4H-SiC, vanadium substitutional on carbon, 4H structure, vanadium shifted off the quasicubic carbon site to an interstitial-like position next to the vacancy, charge state +3
functional: HSE
remark: from a small supercell, whose images affect the defect strongly
distance from V to C (the nearest C among the neighbors of V and of its starting site): 1.99 Å
stretching force constant between V and C (the nearest C among the neighbors of V and of its starting site): 10.7 eV/Å²
distance from V to C (the 2nd to 3rd nearest C among the neighbors of V and of its starting site): 2.01 Å
stretching force constant between V and C (the 2nd to 3rd nearest C among the neighbors of V and of its starting site): 10.0 eV/Å²
distance from V to Si (the 3 nearest Si among the neighbors of V and of its starting site): 2.26 Å
stretching force constant between V and Si (the 3 nearest Si among the neighbors of V and of its starting site): 13.9 eV/Å²